| formula | symmetry | case | functional | remark | lowest eigenvalue of the saddle-point elastic dipole tensor relative to the orientation-averaged ground state (positive for lattice expansion) [eV] | ΔP_2 (ΔP_1 ≤ ΔP_2 ≤ ΔP_3), principal values of the saddle-point elastic dipole minus the orientation-averaged ground-state dipole, positive = expansive [eV] | maximum eigenvalue of the elastic dipole difference P_saddle − ⟨P_gs⟩, with ⟨ ⟩ the average over orientations (positive = expansive) [eV] |
|---|---|---|---|---|---|---|---|
| wurtzite GaN | P63mc | O migration by the interstitial mechanism, path: the lowest for long-range travel within one plane, charge 0 | PBEsol | a rival form or path lies close; not checked against measurements | -9.3 | 2.0 | 6.5 |
| rutile GeO2 | P42/mnm | P migration by the interstitial mechanism, path: the lowest for long-range travel, charge +3 | r2SCAN | not checked against measurements | -12.2 | 1.8 | 10.2 |
| polar orthorhombic hafnia | No. 29 | interstitial vanadium diffusion, path: the lowest for long-range travel along one line, charge +2 | HSE06 | depends on the cell's size; the supercell may bias an open shell's anisotropy; not checked against measurements | -20.1 | -7.3 | 12.7 |
| MnP-type nickel monosilicide | - | C(i) migration, path: the lowest for long-range travel along one line | RPBE | a rival form or path lies close; not checked against measurements | -5.3 | -2.0 | 13.0 |
| zinc-blende SiGe | F-43m | Pd migration by the interstitial mechanism, an ordered alloy, path: the lowest for long-range travel, charge 0 | PBEsol | not checked against measurements | -1.8 | -0.4 | 0.4 |
| iridium | - | vacancy-assisted diffusion of substitutional Mn on Ir sites, path: the lowest for long-range travel | PBEsol | a rival form or path lies close; this method missed its lab check | -2.0 | 2.8 | 14.5 |
| anatase TiO2 | I41/amd | Cu migration by the interstitial mechanism, path: the lowest for long-range travel, charge +2 | r2SCAN | the supercell may bias an open shell's anisotropy; not checked against measurements | -5.6 | 1.4 | 6.9 |
| rock-salt titanium carbide | - | H(i) migration, path: the lowest for long-range travel | r2SCAN | not checked against measurements | -2.5 | -1.6 | -1.6 |
| zinc oxide | - | Li(i) migration, path: the lowest for long-range travel along one line, charge +1 | PBEsol | a rival form or path lies close; not checked against measurements | -0.8 | 2.0 | 2.0 |
| diamond cubic Si | Fd-3m | B migration by the vacancy mechanism, path: the lowest for long-range travel, on Si's site, paired with a vacancy of Si, charge 0 | r2SCAN | a rival form or path lies close; this method missed its lab check | -16.1 | -6.3 | 5.7 |
| tungsten | - | vacancy-assisted diffusion of substitutional Al on W sites, path: the lowest for long-range travel | RPBE | the same calculation in PBEsol missed its lab check | -3.5 | 3.4 | 5.5 |
| 4H-silicon carbide | - | Zn(i) migration, path: the lowest for long-range travel within one plane, charge 0 | PBEsol | a rival form or path lies close; not checked against measurements | -8.4 | -2.1 | 4.4 |
| rhodium metal | - | vacancy-assisted diffusion of substitutional Pd on Rh sites, path: the lowest for long-range travel | PBEsol | a rival form or path lies close; this method missed its lab check | -0.5 | 2.0 | 14.1 |
| α-beryllium oxide | - | H(i) migration, path: the lowest for long-range travel within one plane, charge +1 | PBEsol | a rival form or path lies close; not checked against measurements | -5.1 | -2.6 | 1.2 |
| ordered Hf0.5Zr0.5O2 | No. 7 | Zn(i) migration, an ordered alloy, path: the lowest for long-range travel along one line, charge +2 | HSE06 | a rival form or path lies close; not checked against measurements | -9.3 | 1.9 | 8.7 |
| Ta | Im-3m | Mo migration by the vacancy mechanism, path: the lowest for long-range travel, on Ta's site, paired with a vacancy of Ta | RPBE | the same calculation in PBEsol missed its lab check | 0.6 | 1.8 | 1.8 |